First-principles data

Calculations on gaseous SBr2 (name: sulfur dibromide) with ωB97M-V//ωB97X-D3(BJ) (remark: not checked against measurements) yield a vertical ionization energy of 9.26 eV, a vertical electron affinity of 0.80 eV and an adiabatic electron affinity of 2.12 eV.

Calculations on gaseous RhCp(NH3) (name: ammine(cyclopentadienyl)rhodium) with r2SCAN-D4//ωB97X-D3(BJ) (remark: not checked against measurements) yield a vertical ionization energy of 5.94 eV and an adiabatic ionization energy of 5.69 eV.